DFT results

According to r2SCAN, Fe3Al3Si2 (Pnna) has a formation energy of -0.17 eV/atom.
At the optB86b-vdW level, NiIrSb2 (P-3m1) shows a formation energy of -0.22 eV/atom.
According to r2SCAN, Ta8SbSe (Pmma) has a formation energy of -0.19 eV/atom.
At the r2SCAN level, ZrSnO3 (P2_1/c) shows a formation energy of -2.77 eV/atom.
At the r2SCAN level, YHf4Ta4N10 (P2/m) shows a formation energy of -1.55 eV/atom.
At the r2SCAN level, ScHf3ZrC2N3 (Cmmm) shows a formation energy of -1.70 eV/atom.
According to r2SCAN, Fe3Co2Si3 (P6_3/mcm) has a formation energy of -0.30 eV/atom.
According to r²SCAN+U, Ca3MnFe12Ti16O48 (Fmm2) has a formation energy of -2.73 eV/atom.
According to r2SCAN, Pt2Te3 (R-3) has a formation energy of -0.30 eV/atom.
According to r²SCANh, AgIn8GaAl6O24 (Amm2) has a formation energy of -2.27 eV/atom.
At the r2SCAN level, RhPd2As6 (Pbca) shows a formation energy of -0.39 eV/atom.
According to r2SCAN, Nb3Pd2Se2S4 (R3m) has a formation energy of -0.91 eV/atom.
At the r2SCAN level, LiSr2BiSe (P63/mmc) shows a formation energy of -1.51 eV/atom.
At the r2SCAN level, Cs3Mo2N5 (I4_1) shows a formation energy of -0.56 eV/atom.
According to r²SCAN+D4, LaBiOS2 (P21/m) has a formation energy of -1.99 eV/atom.
At the r2SCAN level, Ca3ZnO (Pm-3m) shows a formation energy of -1.33 eV/atom.